DFT results

formula & symmetry & case & theory & result & observed \\
\hline
Ga$_{2}$S$_{3}$ & C2/c & - & r2SCAN, of the electrons alone & birefringence δ 0.209; index of refraction 2.359 & Ga2S3 (β, monoclinic, Cc): size of the birefringence 0.0239 (single crystal) \\
GaRe$_{3}$ & P6$_{3}$/mmc & - & PBE & formation energy per atom 0.05 eV atom⁻¹ & - \\
elpasolite ScNaK$_{2}$F$_{6}$ & - & - & r²SCAN & high-frequency dielectric constant 2.03; frequency of the lowest Γ-point optical mode -66 cm⁻¹; highest zone-centre vibrational frequency including the LO shift 585 cm⁻¹ & - \\
In$_{3}$Lu$_{3}$SiF$_{22}$ & Fm$\bar{3}$m & compare: mixture & LDA & volume V calculated within the local density approximation (LDA) 15.57 Å³ per atom; LDA-calculated formation enthalpy ΔH$_{f}$ at 0 K -3.453 eV atom⁻¹ & - \\